In experiments on SiZrO4 (body-centred tetragonal, I41/amd) at ambient pressure, the band gap is 6.5 eV (approximate experimental value). When SiZrO4 (P-4m2) (at 3 GPa) is calculated with GW (G₀W₀@PBEsol), the calculated band gap is 3.68 eV.

We ran GFN1-xTB (tight binding) on ordered MoSe1.25S0.75 (Cm) (-1% [010] uniaxial strain) and found that its calculated band gap is 1.09 eV.

We ran DFT-PBEsol on ordered Hf0.5Zr0.5O2 (P-4m2) (+1.2% biaxial strain parallel to (001)) and found that its calculated band gap is 3.94 eV.

When WHfS4 (P-6m2) (+1.6% biaxial strain parallel to (0001)) is calculated with rev-vdW-DF2, the calculated band gap is 0.00 eV.

We ran PBE0@PBE on TaNbO5 (P21/m) (+1.2% [010] uniaxial strain) and found that its calculated band gap is 4.28 eV.

We ran DFT (LDA) on InGaAsSb (P3m1) (P = 1.5 GPa) and found that its calculated band gap is 0.00 eV.

When Cu6SbAsS8 (Pm) (+2.4% biaxial strain parallel to (100)) is calculated with rSCAN, the calculated band gap is 0.00 eV.

We ran HSE06@PBE on Sn2GeSiO8 (I-4) and found that its calculated band gap is 2.98 eV.

We ran DFT-r2SCAN on AlInGa2O6 (P-3m1) and found that its calculated band gap is 2.89 eV.

When Hf2Sn2SeS7 (P1) (+1.5% biaxial strain in the (001) plane) is calculated with GW (G₀W₀@PBEsol) (remark: doubtful: the step to a band edge, which was taken from another method's bands, may not hold here), the calculated band gap is 0.49 eV.

We ran DFT-r2SCAN on Sn3PtS8 (R-3m) (+0.8% biaxial strain parallel to (0001)) and found that its calculated band gap is 1.16 eV.

When VReS4 (P-3m1) (+1.5% biaxial strain in the (0001) plane, other dimensions held) is calculated with optB88-vdW, the calculated band gap is 0.00 eV.

Measurements on SnO2 (P42/mnm) at ambient pressure find a band gap of 3.6 eV (bulk). When SnO2 (P3221) (at 4 GPa) is calculated with HSE06@PBE, the calculated band gap is 2.95 eV.

When HfVO4 (P-4m2) (keeping the HfSnO4 lattice) is calculated with DFT-PBEsol, the calculated band gap is 0.00 eV.

We ran HSE06@PBE on Cd2ZnSTe2 (Imm2) (+1% biaxial strain parallel to (001)) and found that its calculated band gap is 1.55 eV.

When PbSiP2 (R3m) (P = 2 GPa) is calculated with PBE0 (remark: doubtful: the step to a band edge, which was taken from another method's bands, may not hold here), the calculated band gap is 1.11 eV.

Experimentally, WSi2 (hexagonal, P6222) has a band gap of 0.4 eV (film, resistivity vs temperature). When hexagonal WSi2 (P6222) (biaxially strained by +2.25% in the (10-10) plane, cell otherwise fixed) is calculated with B3LYP, the calculated band gap is 0.86 eV.

When cubic perovskite YAlO3 (Pm-3m) is calculated with DFT-PBEsol, the calculated band gap is 2.77 eV.

When LuGaYN3 (Imm2) is calculated with PBE0@PBE, the calculated band gap is 2.90 eV.

When an atomically thin sheet of ordered MoSe1.75S0.25 (isotropic in-plane strain of +2%) is calculated with MS2, the calculated band gap is 1.39 eV.

Experimentally, unstrained SnS (orthorhombic, Pnma) has a band gap of 1.1 eV (approximate). When beta-SnS (Cmcm) (+2.4% uniaxial strain along [001]) is calculated with rev-vdW-DF2, the calculated band gap is 0.42 eV.

Experimentally, unstrained HfO2 (monoclinic, P21/c) has a band gap of 6.0 eV (approximate). We ran DFT-HSE06 on monoclinic HfO2 (P21/c) (-4.5% biaxial strain parallel to (010)) and found that its calculated band gap is 5.62 eV.

We ran DFT-PBEsol on PtNi3Ti2Si2 (Pm) (uniaxial strain ∥ [001]: +2.4%, transverse dimensions constant) and found that its calculated band gap is 0.00 eV.

We ran PW91 on Hf2Ni3Si4 (Cmce) and found that its calculated band gap is 0.00 eV.